| compound | symmetry | functional | remark | mixing energy relative to Cs3GaCl6 and K3GaCl6 in the Fm-3m structure [meV per atom] |
|---|---|---|---|---|
| GaKCs2Cl6 | F-43m | LAK | doubtful: it includes the strain energy of another functional's geometry | 48.31 |
| CsK2GaCl6 | Fm-3m | PET-OMat-S (machine-learned potential) | doubtful: the cell and its end members may not have kept one structure | 62.66 |